Simulation summary

zinc-blende AlAs (space group F-43m), +1.5% uniaxial strain along [111], other dimensions held by RPBE → mh* (harmonic average over directions) 0.236 m_0
AlGa₄InP₆ (space group R3) by DFT-PBEsol → polycrystalline shear wave velocity 3.399 km s⁻¹, Debye characteristic temperature from elastic data 407.9 K